Relaxed structures from a DFT study of interstitial N at the Si core of the 90° Shockley partial in SiC (F-43m)

They can include metastable forms and reference structures, such as a clean host or a free molecule. Learned potentials proposed many of the starting structures, and made any amorphous part.

The defect in the dipole's cell (C288NSi288, charge -3), relaxed in r2SCAN:
577
Lattice="15.0888 -15.1411 0.0158 16.9147 15.1411 -0.0209 0 0 12.3218" pbc="T T T"
C 12.054 -10.423 0.012
Si 13.836 -9.782 0.01
C 8.448 -7.883 0.022
C 13.825 -7.892 0.01
Si 15.608 -7.255 0.007
Si 10.249 -7.249 0.013
C 15.648 -5.369 0.007
C 20.926 -5.375 0.007
C 10.285 -5.347 0.011
Si 22.698 -4.783 0.022
Si 12.102 -4.727 0.011
Si 17.43 -4.73 0.004
Si 6.658 -4.637 0.026
C 22.754 -2.898 0.023
C 27.849 -2.923 0.005
C 12.209 -2.84 0.011
C 17.541 -2.845 0.001
C 6.655 -2.704 0.033
Si 2.892 -2.187 0.005
Si 14.038 -2.21 0.005
C 14.28 -0.325 0.005
Si 6.081 0.425 0.003
Si 10.727 0.359 -0.003
C 16.273 2.208 -0.003
C 27.264 2.153 0.004
Si 12.764 2.836 -0.006
Si 18.075 2.843 -0.006
Si 29.041 2.825 -0.008
C 12.842 4.722 0.001
C 18.158 4.738 0
C 23.551 4.686 0.03
Si 25.352 5.333 0.008
Si 14.616 5.35 0
Si 19.955 5.363 0.004
C 9.342 7.235 -0.002
C 14.634 7.238 0.004
C 19.982 7.268 0.003
Si 11.106 7.842 0.019
Si 16.403 7.878 -0.001
Si 21.777 7.912 0.009
C 11.085 9.708 0.046
C 16.37 9.769 -0.005
C 21.771 9.827 0.001
Si 12.831 10.347 0.004
Si 18.139 10.41 -0.008
Si 8.592 -2.155 0.062
Si 23.537 2.76 0.064
Si 24.522 -2.325 0.17
C 8.92 -0.32 0.182
C 25.057 -0.501 0.605
C 26.592 -0.499 1.314
C 13.049 -12.942 1.544
Si 14.812 -12.299 1.546
C 14.736 -10.411 1.548
C 20.025 -10.358 1.532
Si 16.504 -9.77 1.546
C 16.49 -7.886 1.546
C 21.775 -7.878 1.538
Si 23.547 -7.296 1.549
Si 18.259 -7.244 1.544
C 18.292 -5.366 1.544
Si 14.776 -4.734 1.548
Si 20.063 -4.746 1.545
C 20.15 -2.865 1.538
C 14.887 -2.847 1.549
Si 16.696 -2.206 1.539
C 22.172 -0.378 1.489
C 5.222 -0.261 1.536
C 11.61 -0.306 1.533
C 16.935 -0.32 1.522
Si 3.444 0.332 1.528
Si 13.422 0.312 1.531
Si 18.755 0.314 1.495
Si 30.173 0.307 1.506
C 3.252 2.229 1.523
C 13.616 2.202 1.534
C 18.959 2.203 1.526
C 8.435 2.327 1.532
Si 15.406 2.835 1.533
Si 20.789 2.809 1.531
Si 4.981 2.91 1.515
Si 10.177 2.889 1.537
C 15.489 4.727 1.539
C 20.85 4.715 1.542
C 26.244 4.662 1.541
C 10.219 4.763 1.536
Si 6.696 5.402 1.512
Si 11.982 5.356 1.543
Si 17.273 5.362 1.538
C 17.296 7.257 1.54
Si 13.75 7.859 1.546
Si 19.079 7.894 1.54
C 13.719 9.741 1.547
C 19.053 9.789 1.534
Si 15.469 10.388 1.535
Si 20.839 10.442 1.536
C 15.376 12.275 1.521
Si 17.117 12.928 1.518
C 16.885 14.819 1.508
Si 11.132 -9.811 1.554
C 11.135 -7.901 1.556
Si 12.933 -7.261 1.553
Si 7.552 -7.229 1.565
C 12.974 -5.366 1.556
C 23.543 -5.446 1.558
C 7.571 -5.3 1.564
Si 25.293 -4.842 1.624
Si 9.405 -4.712 1.567
C 3.844 -2.812 1.55
C 9.493 -2.841 1.574
Si 21.921 -2.267 1.552
Si 26.967 -2.335 1.553
Si 11.343 -2.19 1.554
Si 5.64 -2.108 1.557
Si 26.264 2.727 1.552
Si 22.655 5.335 1.568
C 11.991 7.228 1.555
C 22.675 7.258 1.552
C 25.265 -2.998 1.714
Si 8.248 0.452 1.74
C 24.38 2.108 1.656
Si 23.916 0.234 1.866
C 29.277 -0.342 3.006
Si 21.334 0.273 3.017
Si 27.4 0.261 2.961
Si 7.571 2.978 3.049
C 15.711 -12.93 3.083
Si 17.464 -12.288 3.082
C 12.05 -10.432 3.091
C 17.392 -10.402 3.083
Si 13.833 -9.787 3.087
Si 19.147 -9.755 3.079
C 8.448 -7.891 3.103
C 13.825 -7.897 3.09
C 19.129 -7.883 3.083
Si 10.249 -7.254 3.105
Si 15.607 -7.256 3.086
Si 20.892 -7.268 3.08
C 10.282 -5.351 3.114
C 15.649 -5.371 3.086
C 20.903 -5.411 3.084
Si 22.667 -4.843 3.091
Si 12.095 -4.721 3.101
Si 17.43 -4.73 3.082
Si 6.668 -4.629 3.101
C 22.677 -3.017 3.088
C 27.852 -2.909 3.1
C 12.191 -2.823 3.112
C 17.538 -2.847 3.078
C 6.662 -2.66 3.102
Si 2.88 -2.194 3.079
Si 14.031 -2.203 3.093
Si 19.322 -2.217 3.075
Si 8.631 -2.123 3.096
C 2.608 -0.309 3.072
C 14.263 -0.319 3.082
C 19.546 -0.331 3.052
Si 0.82 0.319 3.064
Si 10.862 0.34 3.12
Si 16.084 0.317 3.068
Si 6.123 0.481 3.057
C 11.015 2.229 3.08
C 16.277 2.208 3.07
C 21.657 2.161 3.094
C 27.239 2.158 3.064
C 5.835 2.345 3.054
Si 12.785 2.84 3.081
Si 18.08 2.839 3.068
Si 29.029 2.813 3.059
C 12.848 4.727 3.084
C 18.16 4.736 3.076
C 23.547 4.683 3.129
C 7.575 4.827 3.059
Si 25.351 5.326 3.089
Si 9.346 5.391 3.072
Si 14.62 5.353 3.081
Si 19.958 5.36 3.081
C 9.342 7.249 3.08
C 14.634 7.239 3.084
C 19.983 7.268 3.08
Si 11.111 7.839 3.1
Si 16.403 7.878 3.079
Si 21.779 7.91 3.087
C 11.095 9.695 3.128
C 16.367 9.768 3.075
C 21.774 9.833 3.079
Si 12.831 10.351 3.092
Si 18.135 10.406 3.071
C 18.033 12.294 3.06
Si 14.469 12.911 3.053
C 9.153 -0.306 3.17
Si 23.526 2.76 3.185
Si 24.357 -2.348 3.266
C 23.848 -0.515 3.728
C 22.306 -0.498 4.401
Si 8.134 0.516 4.421
C 26.735 -0.385 4.546
C 13.034 -12.946 4.619
Si 14.805 -12.304 4.621
C 14.732 -10.416 4.626
C 20.028 -10.365 4.624
Si 11.151 -9.792 4.636
Si 16.501 -9.773 4.622
C 11.149 -7.896 4.639
C 16.487 -7.889 4.625
C 21.774 -7.868 4.625
Si 12.94 -7.259 4.631
Si 23.547 -7.283 4.636
Si 7.55 -7.232 4.643
Si 18.255 -7.246 4.62
C 12.983 -5.368 4.633
C 18.287 -5.371 4.623
C 23.546 -5.427 4.643
C 7.56 -5.304 4.643
Si 20.057 -4.757 4.621
Si 14.782 -4.733 4.628
C 20.136 -2.885 4.618
C 3.817 -2.827 4.62
C 14.897 -2.848 4.624
Si 21.903 -2.323 4.609
Si 26.962 -2.276 4.63
Si 16.7 -2.204 4.618
Si 5.591 -2.132 4.621
C 5.202 -0.274 4.611
C 16.931 -0.318 4.608
Si 3.447 0.332 4.607
Si 13.456 0.325 4.647
Si 18.734 0.318 4.596
Si 30.151 0.304 4.566
C 3.254 2.228 4.608
C 13.646 2.214 4.62
C 18.947 2.208 4.612
C 8.44 2.349 4.59
Si 15.427 2.84 4.615
Si 20.77 2.823 4.619
Si 26.334 2.804 4.637
Si 4.985 2.896 4.6
Si 10.198 2.904 4.614
C 15.499 4.732 4.62
C 20.842 4.724 4.626
C 26.279 4.705 4.625
C 10.22 4.773 4.612
Si 22.647 5.343 4.649
Si 6.692 5.414 4.6
Si 11.989 5.365 4.626
Si 17.279 5.363 4.618
C 11.992 7.234 4.638
C 17.296 7.256 4.619
C 22.669 7.261 4.633
Si 13.754 7.861 4.626
Si 19.077 7.888 4.62
C 13.722 9.738 4.626
C 19.046 9.782 4.613
Si 15.47 10.392 4.614
Si 20.827 10.428 4.614
C 15.374 12.282 4.599
Si 17.117 12.929 4.596
C 16.88 14.82 4.575
Si 25.302 -4.829 4.683
Si 9.383 -4.684 4.654
C 25.28 -2.977 4.739
C 9.425 -2.766 4.678
Si 11.323 -2.162 4.667
C 11.638 -0.281 4.695
C 24.553 2.14 4.741
Si 24.986 0.259 4.952
Si 21.507 0.265 6.047
Si 8.334 -2.146 6.139
C 7.794 -0.294 6.068
C 19.634 -0.333 6.097
C 29.36 -0.344 6.123
Si 0.813 0.319 6.146
Si 27.566 0.26 6.08
Si 6.028 0.363 6.149
C 21.688 2.163 6.136
C 5.867 2.265 6.139
Si 7.583 2.95 6.119
C 7.572 4.807 6.137
Si 9.344 5.389 6.149
C 18.037 12.299 6.143
Si 14.476 12.904 6.141
C 15.704 -12.929 6.161
Si 17.454 -12.285 6.156
C 12.056 -10.427 6.175
C 17.39 -10.396 6.161
Si 13.837 -9.784 6.17
Si 19.142 -9.734 6.151
C 8.448 -7.885 6.184
C 13.828 -7.895 6.171
C 19.133 -7.861 6.158
Si 10.249 -7.252 6.177
Si 15.609 -7.255 6.167
Si 20.9 -7.239 6.161
C 15.651 -5.37 6.167
C 20.925 -5.369 6.166
C 10.287 -5.348 6.175
Si 22.698 -4.781 6.181
Si 6.611 -4.691 6.179
Si 12.104 -4.727 6.172
Si 17.433 -4.728 6.163
C 22.754 -2.896 6.183
C 27.85 -2.921 6.167
C 6.531 -2.802 6.174
C 12.216 -2.84 6.171
C 17.544 -2.843 6.159
Si 2.885 -2.191 6.164
Si 14.049 -2.205 6.165
Si 19.334 -2.214 6.15
C 2.616 -0.305 6.16
C 14.319 -0.321 6.162
Si 16.104 0.32 6.15
C 16.286 2.211 6.157
C 27.264 2.153 6.166
C 11.082 2.342 6.158
Si 18.083 2.843 6.154
Si 23.537 2.759 6.225
Si 29.042 2.823 6.154
Si 12.834 2.889 6.16
C 18.16 4.737 6.16
C 23.55 4.684 6.191
C 12.873 4.761 6.166
Si 25.351 5.331 6.169
Si 14.637 5.371 6.162
Si 19.953 5.357 6.165
C 9.341 7.245 6.159
C 14.643 7.253 6.166
C 19.973 7.257 6.164
Si 11.108 7.848 6.179
Si 16.408 7.885 6.16
Si 21.763 7.892 6.17
C 11.086 9.713 6.208
C 16.371 9.774 6.156
C 21.739 9.793 6.16
Si 12.833 10.35 6.166
Si 18.138 10.41 6.153
Si 24.522 -2.324 6.331
Si 10.93 0.488 6.278
C 25.057 -0.5 6.766
Si 8.836 0.506 7.335
C 26.591 -0.498 7.475
C 9.428 -2.745 7.647
C 22.17 -0.377 7.65
C 8.449 2.327 7.636
C 13.051 -12.942 7.705
Si 14.813 -12.299 7.705
C 14.738 -10.412 7.708
C 20.019 -10.344 7.68
Si 11.133 -9.811 7.716
Si 16.505 -9.77 7.704
C 11.137 -7.902 7.716
C 16.492 -7.886 7.706
C 21.77 -7.862 7.697
Si 12.936 -7.263 7.712
Si 23.545 -7.288 7.711
Si 7.551 -7.227 7.726
Si 18.259 -7.243 7.702
C 12.98 -5.37 7.712
C 18.293 -5.364 7.704
C 23.543 -5.44 7.719
C 7.561 -5.296 7.717
Si 9.384 -4.668 7.69
Si 14.781 -4.734 7.707
Si 20.063 -4.743 7.707
C 20.15 -2.862 7.7
C 3.831 -2.81 7.716
C 14.897 -2.847 7.707
Si 21.921 -2.266 7.714
Si 26.967 -2.333 7.714
Si 11.357 -2.164 7.69
Si 16.704 -2.203 7.699
Si 5.616 -2.131 7.728
C 11.774 -0.306 7.733
C 16.951 -0.318 7.684
C 5.277 -0.249 7.727
Si 3.457 0.347 7.697
Si 13.519 0.319 7.712
Si 18.763 0.314 7.657
Si 30.176 0.307 7.667
C 3.245 2.236 7.679
C 13.657 2.215 7.7
C 18.964 2.205 7.689
Si 26.264 2.727 7.713
Si 15.433 2.844 7.7
Si 20.792 2.809 7.694
Si 4.961 2.929 7.656
Si 10.206 2.943 7.686
C 15.503 4.736 7.702
C 20.851 4.715 7.704
C 26.244 4.663 7.703
C 10.222 4.796 7.699
Si 22.656 5.335 7.731
Si 6.685 5.427 7.665
Si 11.994 5.374 7.704
Si 17.281 5.367 7.701
C 11.994 7.241 7.717
C 17.299 7.261 7.702
C 22.673 7.257 7.713
Si 13.755 7.868 7.707
Si 19.08 7.894 7.702
C 13.721 9.747 7.709
C 19.05 9.791 7.697
Si 15.472 10.393 7.697
Si 20.832 10.437 7.699
C 15.379 12.279 7.684
Si 17.121 12.931 7.683
C 16.891 14.821 7.668
Si 25.293 -4.839 7.786
C 24.38 2.109 7.817
C 25.266 -2.996 7.875
Si 23.915 0.235 8.027
C 9.138 -0.277 9.034
Si 27.4 0.261 9.121
C 15.71 -12.927 9.245
Si 17.46 -12.281 9.245
C 17.392 -10.398 9.244
Si 13.835 -9.786 9.248
Si 19.145 -9.747 9.238
C 19.129 -7.878 9.242
Si 15.609 -7.257 9.247
Si 20.892 -7.264 9.244
C 15.65 -5.371 9.247
C 20.903 -5.408 9.247
C 10.276 -5.322 9.243
Si 12.099 -4.72 9.248
Si 17.431 -4.73 9.244
C 22.677 -3.015 9.25
C 12.198 -2.83 9.247
C 17.54 -2.847 9.241
Si 14.044 -2.201 9.246
Si 19.323 -2.216 9.238
Si 8.626 -2.101 9.223
C 2.62 -0.298 9.235
C 19.548 -0.329 9.218
C 29.276 -0.341 9.165
Si 0.822 0.322 9.225
Si 10.901 0.336 9.237
Si 16.113 0.317 9.242
Si 21.335 0.274 9.18
C 11.022 2.232 9.216
C 16.288 2.21 9.24
C 27.24 2.159 9.225
C 5.787 2.406 9.205
Si 12.795 2.844 9.234
Si 18.086 2.841 9.235
Si 29.03 2.814 9.22
Si 7.552 2.995 9.157
C 12.852 4.73 9.242
C 18.164 4.739 9.24
C 7.569 4.838 9.195
Si 9.342 5.403 9.233
Si 14.624 5.356 9.241
Si 19.961 5.363 9.244
C 14.636 7.242 9.245
C 9.34 7.257 9.243
C 19.986 7.272 9.242
Si 16.405 7.881 9.242
Si 21.781 7.915 9.249
C 16.371 9.771 9.238
C 21.777 9.84 9.24
Si 18.139 10.411 9.237
C 18.041 12.3 9.227
Si 14.469 12.912 9.215
C 12.051 -10.431 9.252
C 8.448 -7.883 9.263
C 13.827 -7.897 9.25
Si 10.246 -7.239 9.252
Si 22.668 -4.841 9.254
Si 6.67 -4.62 9.262
C 27.852 -2.907 9.262
C 6.668 -2.65 9.254
Si 2.89 -2.187 9.254
C 14.318 -0.319 9.262
Si 5.96 0.551 9.28
C 21.658 2.163 9.257
Si 23.527 2.762 9.347
C 23.548 4.686 9.291
Si 25.352 5.33 9.25
Si 11.111 7.843 9.263
C 11.095 9.697 9.29
Si 12.832 10.353 9.255
Si 24.357 -2.347 9.428
C 23.848 -0.514 9.89
Si 8.048 0.615 10.167
C 22.307 -0.498 10.564
C 26.735 -0.385 10.707
Si 30.148 0.305 10.725
C 8.417 2.369 10.667
Si 10.173 2.892 10.741
C 16.875 14.821 10.731
C 13.034 -12.944 10.781
Si 14.805 -12.302 10.784
C 14.733 -10.414 10.789
C 20.023 -10.343 10.789
Si 11.15 -9.786 10.793
Si 16.502 -9.772 10.786
C 11.145 -7.886 10.791
C 16.488 -7.888 10.787
C 21.777 -7.873 10.786
Si 12.939 -7.255 10.79
Si 23.548 -7.284 10.801
Si 7.553 -7.22 10.805
Si 18.256 -7.247 10.784
C 12.98 -5.365 10.789
C 18.287 -5.372 10.786
C 23.546 -5.428 10.806
C 7.57 -5.287 10.802
Si 20.057 -4.758 10.785
Si 25.302 -4.83 10.845
Si 9.393 -4.675 10.794
Si 14.78 -4.733 10.788
C 20.136 -2.886 10.782
C 3.856 -2.802 10.792
C 9.464 -2.765 10.794
C 14.894 -2.849 10.787
Si 21.903 -2.323 10.772
Si 26.961 -2.276 10.792
Si 11.343 -2.181 10.797
Si 16.7 -2.204 10.782
Si 5.655 -2.083 10.804
C 11.627 -0.303 10.81
C 16.939 -0.319 10.784
C 5.191 -0.227 10.803
Si 3.429 0.349 10.791
Si 13.446 0.316 10.793
Si 18.737 0.318 10.765
C 3.245 2.241 10.775
C 13.626 2.205 10.78
C 18.95 2.21 10.779
Si 15.415 2.837 10.779
Si 20.772 2.825 10.783
Si 26.334 2.806 10.798
Si 4.966 2.933 10.775
C 15.494 4.729 10.781
C 20.845 4.728 10.788
C 26.279 4.708 10.785
C 10.216 4.763 10.766
Si 22.649 5.349 10.811
Si 6.698 5.406 10.763
Si 11.982 5.357 10.784
Si 17.278 5.363 10.78
C 11.991 7.228 10.798
C 17.299 7.259 10.781
C 22.674 7.269 10.794
Si 13.751 7.857 10.787
Si 19.083 7.895 10.782
C 13.722 9.735 10.788
C 19.059 9.793 10.776
Si 15.469 10.391 10.776
Si 20.846 10.448 10.78
C 15.374 12.281 10.761
Si 17.117 12.931 10.76
C 25.28 -2.977 10.901
C 24.554 2.141 10.903
Si 24.987 0.259 11.114
N 7.689 -0.082 11.674
Si 21.507 0.264 12.21
Si 27.565 0.26 12.24
C 15.702 -12.928 12.325
Si 17.454 -12.281 12.328
C 17.391 -10.394 12.327
Si 19.144 -9.734 12.325
C 19.134 -7.862 12.325
Si 20.903 -7.247 12.325
Si 19.333 -2.215 12.313
C 2.588 -0.305 12.316
C 19.635 -0.334 12.263
C 29.359 -0.345 12.282
Si 0.801 0.319 12.306
Si 16.082 0.317 12.315
C 10.977 2.239 12.301
C 21.688 2.163 12.298
C 5.856 2.297 12.301
Si 7.592 2.91 12.282
C 7.582 4.782 12.296
Si 9.347 5.373 12.312
C 18.04 12.298 12.303
Si 14.474 12.902 12.302
